C16H22La2O14P4 in P-1 by r2SCAN+rVV10 => bulk modulus B<sub>0</sub> 34 GPa
NiAs-type MnSe in P63/mmc by r2SCAN => band gap pressure coefficient -68.7 meV/GPa, theoretical band gap volume deformation potential 4.79 eV, theoretical rate of change of the minimum vertical gap with the natural logarithm of volume 2.58 eV, logarithmic volume derivative of the magnetic moment 0.24, bulk modulus 69.7 GPa
ordered Rb$_{1.5}$K$_{0.5}$BeF$_4$ in P$\bar{3}$m1, no. 164 by r2SCAN => cell volume per atom 16.6 Å³/atom
Ho<sub>2</sub>CF<sub>2</sub> in P-3m1, #164 by r2SCAN => DOS effective mass m<sub>d</sub>* of the conduction band 1.3 m_0, effective conduction band density of states (300 K) 3.9e+19 per cm³, energy offset of the second conduction band from the first 3.10 eV, m<sub>h</sub>* 2.3 m_0, density-of-states mass m<sub>d</sub>* for holes 8.0 m_0, valence band effective density of states N<sub>v</sub> at room temperature 5.6e+20 per cm³
PtFeLiO<sub>4</sub> in Imma, #74 by r2SCAN+U shifted to the HSE06 gap => theoretical blueshift of the absorption onset from the bandgap 0.13 eV, lowest photon energy with direct absorption coefficient α<sub>dir</sub> ≥ 10 μm⁻¹ 3.99 eV, direct absorption coefficient at 589 nm 0.00 per μm, theoretical maximum power conversion efficiency of a 0.5 μm thick solar cell from direct absorption 5.0 %
CuYbPbSe<sub>3</sub> in Cmcm, #63 by r2SCAN => minimum copper–selenium bond distance d<sub>min</sub> 2.44 Å, minimum ytterbium–selenium bond distance d<sub>min</sub> 2.85 Å, minimum lead–selenium bond distance d<sub>min</sub> 3.10 Å
SnAl<sub>5</sub>CaBa<sub>4</sub> in P-6m2, #187, recoil-free γ-ray resonance absorption by tin-119 by r2SCAN => chemical isomer shift of tin relative to SnO<sub>2</sub> or CaSnO<sub>3</sub> 1.89 mm/s, Sn Mössbauer ΔE<sub>Q</sub> 0.31 mm/s, zz component of the Sn electric-field-gradient tensor in its principal axis system -3.77 ×10²¹ V/m², EFG asymmetry parameter η at the Sn site 0.00
FeVP in Pnma, #62 by r2SCAN => resistivity–mean free path product along the worst axis 125 ×10⁻¹⁶ Ω m²